Formula; Space group; Functional; Remark; Average electron effective mass [mₑ]
C6H6O4; P21; r2SCAN+D3(BJ)-ATM; -; 2.51
ScTlS₂O₈; No. 164; PBEsol; doubtful; 1.09